Calculated properties

rev-vdW-DF2 run on PF2 adsorbate on PtSi(011) with Si termination, indexed with axes b < a < c finished: nearest-neighbour P_ads–Si_surf distance = 2.34 angstrom, fluorine–phosphorus bond length in the adsorbate = 1.60 angstrom